First-principles data

When V(Cu) (q = 0) in rhombohedral Hf2InCuO6 (#146) (70-atom supercell) is calculated with N12, the net spin magnetic moment per cell is 1 Bohr magnetons and the largest single-site spin moment (m_max) is 0.145 Bohr magnetons.
We ran r²SCAN on Bi substituting for Pb in La2PbTiO6 (R3) (1 in 4) and found that its net spin magnetic moment per cell is 1 Bohr magnetons and its largest single-site spin moment (m_max) is 0.167 Bohr magnetons.